interstitial H in amorphous InGaZnO4 (cooled at 270 K/ps), 168-atom sample no. 4 by r2SCAN + transition-state theory (remark: a learned potential made the glass; the activation energy is too high, to judge by measurements) => log10 of the defect's diffusivity in cm²/s (at 100 °C, Fermi level at the conduction band minimum, with trapping at charge -1) -19.3, log10 of the defect's diffusivity in cm²/s (at 200 °C, Fermi level at the conduction band minimum, with trapping at charge -1) -15.7
YF3(010) carrying one additional YF3 formula unit, reaction Y* + 3 F* + 3 Hhfac(g) → Y(hfac)3(g) + 3 HF(g) at the added Y atom (originally bonded to 6 F), 1.66 nm² cell by RPBE//r2SCAN+rVV10 (remark: r2SCAN+rVV10 missed its lab check on which materials etch) => overall reaction energy per atom removed 0.89 eV
baddeleyite-type HfO2, Nb–In complex (NbHf–InHf), charge -1, spin 1/2, about C1 symmetry, nucleus: Hf with 7 O at 2.05 to 2.25 Å, 3.4 Å from the atom with the most spin by PBEsol on HSE06 geometries => net spin on the atom (in its Voronoi cell) 0.013 electrons
ZrO2 (P21/c), baddeleyite structure, axes a < b < c, β = 99°, in tension along [001], other stresses relaxed by RPBE (remark: not checked against measurements; the functionals may not fail in the same way) => engineering tensile strain at the peak stress 4.7 %
isolated Co atom dissolved in compacted a-SiO2, charge +3, Fermi level at mid-gap, mean over cells' lowest sites by DD-PBE0 on r2SCAN geometries (remark: not checked against measurements; the glass is a bond-switching model; charge or spin leaves the guest in some cells; an electronic state is unsure) => solution energy (against a free Co atom) 3.06 eV
N2 molecule at an interstitial site in amorphous InGaZnO with an In:Ga:Zn ratio of 4:2:3, mean over sites beside voids by HISS + transition-state theory with r2SCAN prefactors (remark: a learned potential made the glass; not checked against measurements; a lower hop is often missed; one hop doesn't show how mobile it is) => log10 of the lowest-barrier hop's rate per second (charge 0, N2 moves to another place, at 100 °C) -14.4, log10 of the lowest-barrier hop's rate per second (charge 0, N2 moves to another place, at 250 °C) -6.7, log10 of the lowest-barrier hop's rate per second (charge 0, N2 moves to another place, at 400 °C) -2.4
(101)-oriented alpha-cristobalite SiO2 with 4.9 Q3 Si-OH surface sites per nm², band of the Si-O stretch of OH bonded to Si (mixed with the bend of OH bonded to Si; motion of the slab's own bonds; the higher in wavenumber of 2 such; one mode per cell) at the reacting site before the step O-SiMe3* + ZrCp(NMe2)3 → O-Zr(C5H5)(NMe2)2* + SiMe3(NMe2) (earlier: SiMe3(NMe2) binds at O-H and loses NMe2 as HNMe2), 1.6 nm² cell by PBEsol => mean length of the stretching bonds 1.643 Å
alpha-aluminum(III) oxide, Bi atom occupying an Al lattice site, overall spin moment 0 μB when the defect charge is +2, 1 μB when it is +1 by HISS (remark: this method missed its lab check) => transition level above valence band (+2/+1) 3.22 eV, transition level below conduction band (+2/+1) 6.23 eV
amorphous Ga-Zn oxide (Ga:Zn = 1:1), Zn atom (with a share of the trapped electrons; neighbours O at 1.85 and 2.36 Å; nearest metal Ga at 2.39 Å; 1.89 Å from the defect) at an O vacancy (charge 0; the missing O was bonded to 2 Ga and 1 Zn; nearest metals Ga at 1.7 Å, Zn at 1.9 Å, Ga at 2.9 Å, Ga at 3.0 Å and Ga at 3.6 Å) by HSE06 on r2SCAN geometries (remark: such values missed their lab check; a learned potential made the glass; includes a lasting rearrangement of the glass) => quadrupole coupling C_Q of ⁶⁷Zn -56.1 MHz, field-gradient asymmetry η 0.33
GaSb, Au at an interstitial site (Au_i) by HSE06 (remark: a lower state may be missing; this method missed its lab check) => highest stable charge 1 e, lowest stable charge 0.00 e
amorphous In-Ga-Zn-O (In:Ga:Zn = 1:3:6), O atom (bonded to 4 Zn; 3.72 Å from the defect) at an O vacancy holding one H (charge +1; as H on metal; the missing O was bonded to 2 Ga and 1 Zn; nearest metals Ga at 1.8 Å, Ga at 1.8 Å, Zn at 2.6 Å, Zn at 3.2 Å and Ga at 3.4 Å) by r²SCAN (remark: such values missed their lab check; a learned potential made the glass) => quadrupole coupling C_Q of ¹⁷O 1.32 MHz, field-gradient asymmetry η 0.73
reaction TaH3Cp2(g) + 2 SiH3CH3(g) → TaSi2(s) + 2 CpH(g) + 2/3 CH3CCH(g) + 31/6 H2(g) by ωB97M(2) with measured sublimation enthalpies and rev-vdW-DF2's formation energy of the solid (remark: the same calculation in ωB97M-V missed its lab check) => reaction enthalpy at 298 K 2.51 eV
Al2SbAs (P-4m2), Rh on Al's site, an ordered alloy by HSE06 => zero phonon line (hole capture at charge -1) 1.07 eV, relaxation energy (hole capture at charge -1) 0.20 eV, mean phonon energy (hole capture at charge -1) 26 meV, lower bound on the Huang Rhys factor (hole capture at charge -1) 7.5, classical barrier to nonradiative capture (hole capture at charge -1) 0.98 eV, emission peak if radiative (hole capture at charge -1) 0.88 eV
RuCl2(CO) adsorbed on the Al/Ru-terminated RuAl(110) surface by RPBE//rev-vdW-DF2 (remark: the same calculation in rev-vdW-DF2 missed its lab check) => formation energy (against Ru(s), CH4(g), H2O(g), HCl(g) and H2(g)) 0.72 eV
GaN, In–Ca complex (InGa–CaGa), charge +1, spin 1, about Cs symmetry, nucleus: Ca with 5 N at 2.19 to 2.90 Å, part of the defect, 2.26 Å from the atom with the most spin by DD-PBE0 on HSE06 geometries => quadrupole coupling eQVzz/h of ⁴³Ca 3.52 MHz, net spin on the atom (in its Voronoi cell) 0.082 electrons
pristine Ru(0001), band of the scissor of CH2 bonded to C and three Ru (one mode per cell) at the reacting site before the step Et* + H* → C2H6 (earlier: C2H6 dissociates at a bond to H), 1.0 nm² cell by PBEsol (remark: not checked against measurements) => infrared intensity (per cell, field normal to the surface) 0.1 km/mol
polar orthorhombic (Pca21) Hf0.5Zr0.5O2 with Mg on 6.25% of the cation sites and compensating vacancies on 3.12% of the O sites, clamped to the polar phase's (001) plane at +2% biaxial strain, in its own lowest orientation, one quasi-random Hf15Zr15Mg2O62 cell by r²SCAN (remark: not checked against measurements) => calculated band gap (counting any defect levels) 4.26 eV
the reaction CF3C(O)CC(CF3)O* → CF2C(O)CC(CF3)O* + F* on Rh(100) by harmonic transition-state theory on rev-vdW-DF2 (remark: this method missed its lab check on barriers) => log10 of the forward rate constant in s⁻¹ (200 °C) 2.8, log10 of the forward rate constant in s⁻¹ (300 °C) 4.6, log10 of the forward rate constant in s⁻¹ (400 °C) 5.9, log10 of the backward rate constant in s⁻¹ (300 °C, per site at unit coverages) 4.4
ZrN(100) + 14.3 Br/nm² (adsorbed on the bare surface), reaction Br(g) → Br(surface), 0.84 nm² cell by rev-vdW-DF2//r2SCAN+rVV10 (remark: not checked against measurements; a rebuilt layer, which a real surface needn't reach; its electronic state is in doubt) => mean reaction energy (from zero up to this coverage) -2.93 eV
CH3OH* → CH2OH* + H* on Mo(110) already carrying 3.6 × 10¹⁴ PF3/cm², 1.12 nm² cell by harmonic transition-state theory on RPBE//rev-vdW-DF2 (remark: any barrier to entering the layer is left out) => log10 of the reaction probability per collision from the gas (300 °C, if the layer doesn't block it) -7.7
HF-mediated Si–O bond scission in aqueous SiF3-OTi(OH)3 (a molecular model of titanium silicate), 3 further explicit waters, etchant at 1 mol/L, associative path by B3LYP-D4/C-PCM (remark: this method missed its lab check; the metal has fewer neighbors than in many solids, so may react far more easily than its film; the metal may hold too few waters; forms with a further bridge, which can be much lower, were left out) => Gibbs energy rise at 25 °C (between the two points that set ωB97M-V's barrier) 39.7 kJ/mol
reaction Al(CH3)2Cl* → Al(CH3)2* + Cl* on Al-terminated γ-TiAl(110) precovered with 8.8 CH3 per nm², 1.37 nm² cell by harmonic transition-state theory on rev-vdW-DF2 (remark: this method missed its lab check on clean surfaces' barriers; the surface itself rearranges; the layer rearranges into a lower form than its reference; an adsorbed state may be short-lived; the layer has a lower arrangement that the search missed; the barrier may be too high, as the path starts above the reactants' lowest state; the saddle has no imaginary mode on a rigid slab; counts from the reactant's rearranged layer; the top may be too high, as its layer is in a higher form than the reactant's; the search may have missed a lower arrangement of the layer; may include a further rebuilding of the surface; the layer is metastable; may be too fast, as any rise to the separated fragments isn't counted) => log10 of the forward rate constant in s⁻¹ (200 °C) -0.5, log10 of the forward rate constant in s⁻¹ (300 °C) 1.8, log10 of the forward rate constant in s⁻¹ (400 °C) 3.5
amorphous In-Ga-Zn-O (In:Ga:Zn = 5:1:6), In atom (bonded to 5 O; 2.98 Å from the defect) at interstitial H (charge +1; as a hydroxyl; nearest metals Zn at 2.4 Å, Zn at 2.4 Å, In at 2.6 Å, Ga at 2.7 Å and In at 2.9 Å) by LAK on r2SCAN geometries (remark: such values missed their lab check, which had only other elements; a learned potential made the glass) => quadrupole coupling C_Q of ¹¹⁵In 197 MHz
4H-SiC(11-20), originally bare, with an adsorbed HF density of 7.5 nm⁻², removal of one surface atom as CF4(g), 1.07 nm² cell by rev-vdW-DF2//r2SCAN+rVV10 (remark: not checked against measurements; an upper bound) => removal energy (at the easiest site found, with any ligands taken from the surface) 13.23 eV